DFT results

Q: What does r2SCAN meta-GGA give for La$_2$RuAg (space group P2/m)?
A: The color coordinate L* is 80, the colour parameter a* is 1, the CIE 1976 b* coordinate is 3 and the chroma C* is 3.

Q: What does r2SCAN meta-GGA give for Y11Cu4Al9 (space group Cmmm)?
A: The Cu-site V$_{zz}$ is 3.63 ×10²¹ V/m², the quadrupole asymmetry parameter for copper is 0.38, the unsigned quadrupole coupling constant (QCC) of Cu is 19.3 MHz and the highest nuclear quadrupole resonance frequency of copper is 9.90 MHz.

Q: What does r2SCAN meta-GGA give for Y2Cu3Zn (space group Cm)?
A: The ε$_2$^inter(0.5 eV) is 87, the ε$_2$^inter(0.75 eV) is 69, the ε$_2$^inter(1 eV) is 46, the ε$_2$^inter(1.25 eV) is 32, the ε$_2$^inter(1.5 eV) is 22 and the ε$_2$^inter(2 eV) is 13.

Q: What does r2SCAN meta-GGA give for Ti5WMn6 (space group Cmmm)?
A: The density of electronic states at ε$_F$ is 0.73 per eV per atom.